The lithium–silver complex (Li_Zn–Ag_Zn) in wurtzite zinc monoxide (charge -1, spin 1/2, about Cs symmetry, nucleus: Zn with 4 O at 1.92 to 1.98 Å, 3.21 Å from the atom with the most spin, mean of 2 alike) was studied in HSE06 (remark: the isotropic part lacks core polarization), where its ⁶⁷Zn principal hyperfine coupling constant (smallest in magnitude) equals -6.56 MHz, its intermediate-magnitude principal value of the ⁶⁷Zn hyperfine tensor equals -7.01 MHz and its ⁶⁷Zn principal hyperfine coupling constant (largest in magnitude) equals -8.39 MHz.